Simulation summary

PW91 gives hexagonal Ag2In [No. 194] (at 2.5 GPa) an electronic DOS in a window of about ±0.2 eV centered on the Fermi energy of 0.246 states/eV per atom.
PBEsol predicts that trigonal ZnGePAs [No. 156] has a ΔH_f of -0.11 eV per atom.
rSCAN gives monoclinic MoSeTe [No. 6] (remark: doubtful: it includes the strain energy of another functional's geometry) a ΔH_f of -0.43 eV per atom.
MS2 gives orthorhombic Pb2HfTiO6 [No. 25] (-1.6% biaxial strain in the (001) plane) a conduction-band effective mass of 0.32 m₀.
SevenNet-l3i5 (machine-learned potential) predicts that rhombohedral Ge2SSe [No. 166] has a G_Hill of 31.63 GPa, a Young's modulus (Voigt–Reuss–Hill average) of 79.53 GPa, a C11 of 96.58 GPa, a C12 of 30.35 GPa, a C13 of 40.21 GPa and a C33 of 77.49 GPa.
r²SCAN+D3(BJ) predicts that orthorhombic Sn2GeSi [No. 25] (-0.5% biaxial strain in the (001) plane) has a V/N of 27.4 Å³ per atom.
SevenNet-0 (machine-learned potential) predicts that MgZnTe2 [P4/mmm] has a V/N of 25.5 Å³ per atom.
PET-OMat-S (machine-learned potential) predicts that rhombohedral TiMo2Ni9 [No. 160] has a ΔH_f of -0.16 eV per atom.
PBEsol predicts that B27 TiSi (+0.5% uniaxial strain along [010]) has a maximum first-shell Si–neighbour separation r_max of 2.736 angstrom and a mean transverse strain ε_trans of -0.145 %.
PBE+D3(BJ) predicts that hexagonal ZnGeN2 [No. 187] (at 1.5 GPa) (remark: doubtful) has a c-axis lattice parameter of 5.261 angstrom.
rev-vdW-DF2 predicts that rhombohedral ZrHfPtSe6 [No. 146] has a ΔH_f of -0.96 eV per atom.
PBE predicts that tetragonal WCrO6 [No. 123] has a ΔH_f of -1.66 eV per atom.
PBE+D3(BJ) gives trigonal Nb2S3Se [No. 156] (-1% biaxial strain in the (0001) plane) a unit-cell parameter a of 3.297 angstrom, a c-axis lattice parameter of 12.11 angstrom, a D_calc of 5.256 g/cm³, an average nearest-neighbor distance of 2.477 angstrom, a minimum first-shell coordination distance d_min of Nb of 2.442 angstrom and a maximum first-shell Nb–neighbour separation r_max of 2.590 angstrom.
LDA gives trigonal Cd2HgSe3 [No. 156] a V/N of 27.7 Å³ per atom.
PBEsol gives tetragonal TiNbN2 [No. 123] (-0.8% uniaxial strain along [001]) a V/N of 9.9 Å³ per atom.
rigid-ion Morse (force field) predicts that trigonal GeSiO4 [No. 150] (P321 order with 25% unlike pairs) has a V/N of 18.2 Å³ per atom.
PBE predicts that ZnSnO2 [Pm] (+1.5% biaxial strain in the (001) plane) has a unit-cell parameter a of 3.651 angstrom, a cell parameter along the b axis of 3.490 angstrom, a c-axis lattice parameter of 5.157 angstrom, a D_calc of 5.647 g/cm³, an average nearest-neighbor distance of 2.041 angstrom and a minimum first-shell coordination distance d_min of O of 1.995 angstrom.
r2SCAN gives W3Ta3PtAg [Pmmm] a D_calc of 17.47 g/cm³, an average nearest-neighbor distance of 2.772 angstrom, a unit-cell parameter a of 3.435 angstrom, a cell parameter along the b axis of 4.416 angstrom, a c-axis lattice parameter of 8.757 angstrom and an average Ta-site bond length (12 nearest neighbors) of 2.900 angstrom.
Stillinger-Weber (force field) gives trigonal Hg2STe [No. 156] a G_Hill of 16.03 GPa, a Young's modulus (Voigt–Reuss–Hill average) of 43.49 GPa, a C11 of 68.90 GPa, a C12 of 40.29 GPa, a C13 of 38.88 GPa and a C33 of 82.85 GPa.
r2SCAN predicts that rhombohedral MnVO3 [No. 161] has a largest local magnetic moment (spin contribution) of 4.158 μ_B.
GFN1-xTB (tight binding) predicts that tetragonal In2PAs [No. 115] (-1.2% biaxial strain in the (001) plane) (remark: without LO-TO splitting) has a highest-frequency Γ mode without LO–TO splitting of 331 cm-1.
r2SCAN gives monoclinic Sn2Ge3SiN8 [No. 8] a directionally averaged hole effective mass (harmonic mean) of 0.849 m₀.
PBE gives Cu3Au-type PdAu3 an electronic DOS in a window of about ±0.2 eV centered on the Fermi energy of 0.363 states/eV per atom, an average v_F of 8.665 10⁵ m/s, a G_Hill of 22.03 GPa, a Young's modulus (Voigt–Reuss–Hill average) of 62.88 GPa, a C11 of 154.8 GPa and a C12 of 137.5 GPa.
SevenNet-0 (machine-learned potential) predicts that MnFeCo6 [P4/mmm] (+1.6% biaxial strain in the (110) plane, other dimensions held) has a strain-induced change in total energy of 5.958 meV atom⁻¹ and a mean biaxial stress (tension positive) of 5.425 GPa.